Computed values

Calculations on an ordered alloy with Te on 1 of 8 P sites in InP (F-43m, cubic) (neutral In8P7Te supercell, space group F-43m, uniaxial tension along [111], all other stress components relaxed) with HSE06 on r2SCAN geometries (remark: on a coarse k-mesh that may miss the band edges) yield a HOMO–LUMO gap at the maximum r2SCAN stress (zero if the dopant introduces carriers) of 0.00 eV.
With r2SCAN meta-GGA, we obtain for cleavage on the (0001) plane of hexagonal SiC (P6_3mc, hexagonal) (w-structure, fracture between planes separated by 1.90 Å, exposing Si on one side and C on the opposite side) (remark: on a k-mesh that may miss the band edges) a calculated bandgap at a rigid opening displacement of 1.05 Å of 0.93 eV, a calculated bandgap at a rigid opening displacement of 1.4 Å of 0.73 eV, a calculated bandgap at a rigid opening displacement of 1.9 Å of 0.75 eV, a calculated bandgap at a rigid opening displacement of 2.6 Å of 0.50 eV and a calculated bandgap at a rigid opening displacement of 3.6 Å of 0.21 eV.